r²SCAN gives Ta2VWN6 (Pmm2) a bulk modulus of 331 GPa.
r²SCAN predicts that GdCu2I5 (C2/c) has a formation energy of -0.89 eV/atom.